* ordered BeTe₀.₇₅Se₀.₂₅ (Amm2, #38), +3% biaxial strain in the (010) plane: AM05 lowest Γ-point phonon frequency excluding acoustic modes (imaginary reported as negative) 32.11 cm-1
* SrIn₄Bi₂ (C2/m, #12): PBEsol lowest Γ-point phonon frequency excluding acoustic modes (imaginary reported as negative) 39.32 cm-1